Computed values

At the optB88-vdW level, the (100) face of tetragonal As1 Cd1 K1 in P4/nmm (4.5 Å thick film) shows an electron affinity (EA) of 1.6 eV. At the DFT (r2SCAN) level, MgPd7Sb2As2 in C2/m shows a minimum distance between any two atoms of 2.433 Å.